Calculations on holes in Zn3SeS2 (space group Cc) with r²SCAN + spin-orbit coupling yield a thermoelectric power at 600 K and a carrier density of 1e+18 cm⁻³ of 652 μV/K, a thermoelectric power at 600 K and a carrier density of 1e+19 cm⁻³ of 455 μV/K, a thermoelectric power at 600 K and a carrier density of 1e+20 cm⁻³ of 266 μV/K and a thermoelectric power at 600 K and a carrier density of 1e+21 cm⁻³ of 117 μV/K.